Computed values

The etch step *NiBr + *Br → NiBr2(g) (the Ni is an adatom, and takes Br from the terrace) on Ni(111) whose terrace holds 4.8 Br atoms per nm² (0.83 nm² cell) was studied in r2SCAN+rVV10 (remark: not checked against measurements; another form of the site takes a further ligand with no barrier; the open-shell product is less sure), where its ΔEr for forming the separated products equals 2.77 eV.